First-principles data

Au_i in 2H-MoTe2 (P6_3/mmc) was studied in r2SCAN+rVV10, where its nearest-neighbour Au–Te distance, charge state +1 equals 2.52 Å, its nearest-neighbour Au–Te distance, charge state 0 equals 2.81 Å and its nearest-neighbour Au–Te distance, charge state -1 equals 2.81 Å.